Calculated properties

MACE-MPA-0 (machine-learned potential) gives MnHg2Sn2 (Fmmm) a bulk modulus of 44 GPa.
HSE06@PBE predicts that SnSi11 (Cm, monoclinic) has a theoretical smallest direct gap of 0.858 eV.